Sr on the Hf site in HfZrO4 (hafnium zirconium oxide) (Pc, no. 7) (total spin moment of 0 μB in the 0 charge state and 1 μB in the -1 charge state) was studied in HISS (remark: a lower electronic state was found; one charge is never the lowest (negative U); such values missed their lab check), where its relaxation energy (charge 0, from the geometry of charge -1) equals 2.98 eV, its Huang Rhys factor (charge 0, from the geometry of charge -1) equals 78, its effective phonon energy (charge 0, along the 0/-1 configuration coordinate) equals 36 meV and its effective phonon energy (charge -1, along the 0/-1 configuration coordinate) equals 24 meV.
P on Si's site next to interstitial H in α-quartz SiO2 (P3221) (net spin 1 μB at charge +1 and 0 μB at charge 0, in a metastable form at charge +1) was studied in HISS (remark: one charge is never the lowest (negative U); such values missed their lab check), where its relaxation energy (charge +1, from the geometry of charge 0) equals 3.09 eV and its relaxation energy (charge 0, from the geometry of charge +1) equals 3.99 eV.
Se on O's site in β-Ga2O3 (C2/m) (on the O site with 3 Ga neighbours at a mean 1.91 Å, net spin 1 μB at charge +1 and 0 μB at charge 0) was studied in hybrid DFT (HSE06) (remark: one charge is never the lowest (negative U); such values missed their lab check), where its relaxation energy (charge +1, from the geometry of charge 0) equals 0.93 eV, its Huang Rhys factor (charge +1, from the geometry of charge 0) equals 27, its effective phonon energy (charge +1, along the +1/0 configuration coordinate) equals 27 meV, its relaxation energy (charge 0, from the geometry of charge +1) equals 1.12 eV, its Huang Rhys factor (charge 0, from the geometry of charge +1) equals 31 and its effective phonon energy (charge 0, along the +1/0 configuration coordinate) equals 30 meV.
The complex formed by Ga on the Si site and the Si vacancy in 4H-SiC (P6_3mc, no. 186) (Si(h)–Si(h) pair, M = 1 μB (q = 0), M = 2 μB (q = -1), metastable at q = -1) was studied in hybrid DFT (HSE06) (remark: the same atoms are lower as another defect; may be a broken-symmetry spin state; the spin is unsure; the pair isn't bound at some charges; such values missed their lab check), where its relaxation energy (charge 0, from the geometry of charge -1) equals 0.28 eV, its Huang Rhys factor (charge 0, from the geometry of charge -1) equals 4.8, its effective phonon energy (charge 0, along the 0/-1 configuration coordinate) equals 46 meV, its relaxation energy (charge -1, from the geometry of charge 0) equals 0.32 eV, its Huang Rhys factor (charge -1, from the geometry of charge 0) equals 5.5 and its effective phonon energy (charge -1, along the 0/-1 configuration coordinate) equals 48 meV.
Bi on the Al site in alpha-Al2O3 (total spin moment of 0 μB in the +2 charge state and 1 μB in the +1 charge state) was studied in DD-r²SCAN (remark: such values missed their lab check), where its relaxation energy (charge +2, from the geometry of charge +1) equals 1.52 eV, its Huang Rhys factor (charge +2, from the geometry of charge +1) equals 33, its effective phonon energy (charge +2, along the +2/+1 configuration coordinate) equals 38 meV, its relaxation energy (charge +1, from the geometry of charge +2) equals 1.70 eV, its Huang Rhys factor (charge +1, from the geometry of charge +2) equals 37 and its effective phonon energy (charge +1, along the +2/+1 configuration coordinate) equals 39 meV.
The complex formed by Mg on the Si site and Si on the N site in β-Si3N4 (P6_3/m, no. 176) (3-fold Si-coordinated N site, mean distance 1.73 Å, total magnetic moment 1 μB for q = 0 and 0 μB for q = -1, metastable configuration for q = -1) was studied in DD-r²SCAN (remark: such values missed their lab check), where its relaxation energy (charge 0, from the geometry of charge -1) equals 0.91 eV, its Huang Rhys factor (charge 0, from the geometry of charge -1) equals 17, its effective phonon energy (charge 0, along the 0/-1 configuration coordinate) equals 44 meV, its relaxation energy (charge -1, from the geometry of charge 0) equals 0.90 eV, its Huang Rhys factor (charge -1, from the geometry of charge 0) equals 17 and its effective phonon energy (charge -1, along the 0/-1 configuration coordinate) equals 45 meV.
Within hybrid DFT (HSE06), Pd on the Zr site in monoclinic ZrO2 (total spin moment of 0 μB in the 0 charge state and 1 μB in the -1 charge state) (remark: such values missed their lab check) is found to have a relaxation energy (charge 0, from the geometry of charge -1) of 1.18 eV, a Huang Rhys factor (charge 0, from the geometry of charge -1) of 22, an effective phonon energy (charge 0, along the 0/-1 configuration coordinate) of 49 meV, a relaxation energy (charge -1, from the geometry of charge 0) of 1.25 eV, a Huang Rhys factor (charge -1, from the geometry of charge 0) of 25 and an effective phonon energy (charge -1, along the 0/-1 configuration coordinate) of 44 meV.
Be on Al's site next to interstitial H in wurtzite AlN (P63mc) (net spin 1 μB at charge -1 and 0 μB at charge -2) was studied in hybrid DFT (HSE06) (remark: one charge is never the lowest (negative U); the pair isn't bound at some charges; such values missed their lab check), where its relaxation energy (charge -1, from the geometry of charge -2) equals 1.24 eV, its Huang Rhys factor (charge -1, from the geometry of charge -2) equals 18, its effective phonon energy (charge -1, along the -1/-2 configuration coordinate) equals 65 meV, its relaxation energy (charge -2, from the geometry of charge -1) equals 1.60 eV, its Huang Rhys factor (charge -2, from the geometry of charge -1) equals 20 and its effective phonon energy (charge -2, along the -1/-2 configuration coordinate) equals 77 meV.
An interstitial W atom in monoclinic HfO2 (P2_1/c, no. 14) (total spin moment of 1 μB in the -1 charge state and 0 μB in the -2 charge state) was studied in HISS (remark: such values missed their lab check), where its relaxation energy (charge -1, from the geometry of charge -2) equals 0.83 eV, its Huang Rhys factor (charge -1, from the geometry of charge -2) equals 34, its effective phonon energy (charge -1, along the -1/-2 configuration coordinate) equals 18 meV, its relaxation energy (charge -2, from the geometry of charge -1) equals 1.03 eV, its Huang Rhys factor (charge -2, from the geometry of charge -1) equals 44 and its effective phonon energy (charge -2, along the -1/-2 configuration coordinate) equals 18 meV.
Mo on the Ge site in tetragonal GeO2 (total spin moment of 2 μB in the 0 charge state and 3 μB in the -1 charge state) was studied in HISS (remark: such values missed their lab check), where its relaxation energy (charge 0, from the geometry of charge -1) equals 0.94 eV, its Huang Rhys factor (charge 0, from the geometry of charge -1) equals 11, its effective phonon energy (charge 0, along the 0/-1 configuration coordinate) equals 82 meV, its relaxation energy (charge -1, from the geometry of charge 0) equals 0.95 eV, its Huang Rhys factor (charge -1, from the geometry of charge 0) equals 11 and its effective phonon energy (charge -1, along the 0/-1 configuration coordinate) equals 81 meV.